{"compound": "tetragonal CaCoF₄(101) surface", "space_group": "#88", "system": "film thickness 9.4 Å", "method": "r2SCAN+rVV10", "ionization energy [eV]": 4.42}
{"compound": "cubic Cs₂SeCl₆(110) surface", "space_group": "#225", "system": "film thickness 3.6 Å", "method": "HSE12s", "ionization energy [eV]": 7.16}